First-principles data

Li2LaTa2O7 [I4/mmm] was studied in DFT-r2SCAN, where its density equals 7.24 g/cm³, its energy above competing phases equals 53 meV/atom, its cohesive energy equals 6.62 eV/atom and its states at Fermi level equals 0.11 per eV per atom.
Within DFT-r2SCAN, Cs2Cr3S4 [Cm] is found to have a density of 3.71 g/cm³, an energy above competing phases of -26 meV/atom and a cohesive energy of 3.74 eV/atom.
monoclinic MgBF4I [C2/c, No. 15] was studied in DFT-r2SCAN, where its density equals 3.32 g/cm³ and its cohesive energy equals 4.60 eV/atom.
Ca2FeMoO6 [P21/c] was studied in DFT-PBE, where its density equals 4.64 g/cm³, its energy above competing phases equals 53 meV/atom, its cohesive energy equals 5.68 eV/atom and its states at Fermi level equals 0.23 per eV per atom.
Within r2SCAN+rVV10, hexagonal VRbF3 [P6_3/mmc, No. 194] is found to have a density of 4.11 g/cm³, an energy above competing phases of 87 meV/atom and a cohesive energy of 4.73 eV/atom.
Within r2SCAN+U, triclinic Fe3Li5F12 [P1, No. 1] is found to have a density of 3.42 g/cm³ and an energy above competing phases of 29 meV/atom.
Within DFT-r2SCAN, CaBeF4 [P21/c] is found to have a density of 3.08 g/cm³, an energy above competing phases of 15 meV/atom and a cohesive energy of 5.46 eV/atom.
Within DFT-r2SCAN, tetragonal lithium tetraselenophosphate [I-42m, No. 121] is found to have a density of 3.31 g/cm³, an energy above competing phases of 22 meV/atom and a cohesive energy of 3.17 eV/atom.